With DFT-LDA, we obtain for Ge3SO6 (space group P21/m) a hole effective mass (harmonic mean over directions) of 2.009 m_e. Calculations on chalcopyrite magnesium germanium arsenide with rev-vdW-DF2 yield a theoretical band gap E_g of 0.70 eV. With TPSS, we obtain for cubic SrTiO3 (space group Pm-3m) (at 2 GPa) a theoretical band gap E_g of 2.12 eV. As measured, SrTiO3 (cubic perovskite, Pm-3m) at ambient pressure has a band gap of 3.3 eV (indirect, approximate). Calculations on HfSnSi2O8 (space group P2) (+2% biaxial strain in the (010) plane) with PBE0@PBE yield a theoretical smallest valence-to-conduction band gap at the same k-point of 5.670 eV.